DFT results

When Pb2CrI6 [P-1] is calculated with r2SCAN+rVV10, the ρ_calc is 5.75 g/cm^3, the decomposition energy ΔEd (compound minus competing phases) is 21 meV per atom and the cohesion energy is 2.74 eV/atom.
When Ti2Ta3Si3 [P63/mcm] is calculated with r2SCAN meta-GGA, the ρ_calc is 9.77 g/cm^3, the decomposition energy ΔEd (compound minus competing phases) is 47 meV per atom, the cohesion energy is 6.58 eV/atom and the electronic DOS g(EF) is 0.82 per eV per atom.